First-principles data

When C14H18I2N2 in #14 is calculated with r2SCAN+rVV10, the cell volume per atom is 10.9 Å^3/atom.

When KCeC2O6 in #15 is calculated with r2SCAN+U shifted to the HSE06 gap, the absorption threshold for vertical transitions at α = 1 μm⁻¹ is 5.54 eV, the calculated onset energy in excess of the band gap E_g is 1.12 eV, the absorption threshold for vertical transitions at α = 10 μm⁻¹ is 7.66 eV, the coefficient of direct absorption for 589 nm light is 0.00 per μm and the ideal solar cell efficiency η (thickness L = 0.5 μm, direct absorption) is 0.0 %.

When TiNb14Sn intermetallic in #123 is calculated with r2SCAN meta-GGA, the mean imaginary part of the interband dielectric function from 800 to 2500 nm is 55.

We ran r2SCAN meta-GGA on KCuPO4 in Cmce and found that its elastic constant C44 is 18.2 GPa, its elastic constant C55 is 14.3 GPa and its elastic constant C66 is 32.7 GPa.

We ran r2SCAN+rVV10 on ordered Y3IrTe1.5Se0.5 in #12 and found that its unscreened free-carrier plasma energy ħω_p is 1.62 eV, its lowest principal unscreened plasma frequency is 1.34 eV, its lowest plasmon frequency is 14.72 eV, its solar absorptance of an opaque sample is 61 %, its T_lum (film thickness 10 nm) is 48 % and its energy width ΔE of the hyperbolic window is 0.00 eV.

We ran r2SCAN+rVV10 on UCs2S2Cl4 in #12 and found that its main component V_zz of the EFG tensor at S is 0.36 ×10²¹ V/m², its sulfur electric field gradient (EFG) asymmetry parameter is 0.07, its magnitude of C_Q(S) is 0.606 MHz, its highest pure quadrupole resonance frequency of sulfur is 0.303 MHz, its main component V_zz of the EFG tensor at Cl is 5.18 ×10²¹ V/m² and its chlorine electric field gradient (EFG) asymmetry parameter is 0.88.

We ran r2SCAN+rVV10 on indium rhodium telluride (InRh4Te8) in #216 (remark: metallic, and in good metals electrons carry most of the heat) and found that its K/μ is 5.15, its v_l is 3.11 km/s, its shear wave velocity is 1.22 km/s, its average elastic wave velocity v_m is 1.39 km/s, its T_D is 136 K and its κ_L,min is 0.34 W/m·K.

When MgAg2Zn9 in R-3m is calculated with r2SCAN meta-GGA, the B_0 is 91 GPa.